Computed values

Compound & Method & Remark & Result \\
\hline
76.5ZrO$_2$–23.5Ta$_2$O$_5$ glass (mol%) & r2SCAN with HSE06's shift & a learned potential made the glass & calculated E$_g$ (Tauc) 4.76 eV; RI at 633 nm 2.187 \\
amorphous Zr85Ti15 oxide & r2SCAN with HSE06's shift & a learned potential made the glass & calculated E$_g$ (Tauc) 4.46 eV; RI at 633 nm 2.236 \\
68.4HfO$_2$–31.6Sc$_2$O$_3$ glass (mol%) & r2SCAN with HSE06's shift & a learned potential made the glass & calculated E$_g$ (Tauc) 5.40 eV; RI at 633 nm 2.105 \\
As$_{15}$Ge$_7$Se$_{78}$ glass & r2SCAN with HSE06's shift & a learned potential made the glass; this method failed a lab check: Tauc gap, between like materials & calculated E$_g$ (Tauc) 1.57 eV \\
amorphous Ti69Al23Ta8 oxide & r2SCAN with HSE06's shift & a learned potential made the glass & calculated E$_g$ (Tauc) 4.14 eV; RI at 633 nm 2.255 \\
amorphous Zr51Ba28Ti21 oxide & r2SCAN with HSE06's shift & a learned potential made the glass & calculated E$_g$ (Tauc) 4.67 eV; RI at 633 nm 2.064 \\
40.5B$_2$O$_3$–47.3SiO$_2$–12.2Na$_2$O glass (mol%) & r2SCAN with HSE06's shift & a learned potential made the glass & calculated E$_g$ (Tauc) 7.27 eV; RI at 633 nm 1.477 \\
78TiO$_2$–22Y$_2$O$_3$ glass (mol%) & r2SCAN with HSE06's shift & a learned potential made the glass & calculated E$_g$ (Tauc) 4.33 eV; RI at 633 nm 2.240 \\